Ca2Sc2CBi2 (I4/mmm); r2SCAN; volume-normalized absorption cross section of a small nanosphere in water (400–700 nm): 11 μm²/μm³; volume-normalized absorption cross section of a small nanosphere in water (700–1350 nm): 4.1 μm²/μm³
LaRhAu2 (I4/mmm, #139); r2SCAN; volume-normalized absorption cross section of a small nanosphere in water (400–700 nm): 12 μm²/μm³; volume-normalized absorption cross section of a small nanosphere in water (700–1350 nm): 3.9 μm²/μm³